Calculated properties

PBE+D3(BJ) run on SbSBr (Pnma), neutral Br vacancy, 24-atom cell, from the pure elements finished: formation energy = 2.49 eV
r2SCAN meta-GGA run on Be₂Zn₃Se₂Te₃ (Cm, no. 8), neutral tellurium antisite on the selenium site (Te_Se) (next to 4 Be), pure-element reservoirs, 30-atom supercell (remark: doubtful: it includes the strain energy of another functional's geometry) finished: formation energy = 0.42 eV
DFT (PBEsol) run on NbSi₂C₃ (P3m1, no. 156), neutral silicon antisite on the niobium site (Si_Nb), pure-element reservoirs, 24-atom supercell finished: formation energy = -0.54 eV
DFT (PBE) run on Ga3As2P (I-4m2), neutral Ga vacancy (next to 2 As and 2 P), 30-atom cell, from the pure elements finished: formation energy = 3.64 eV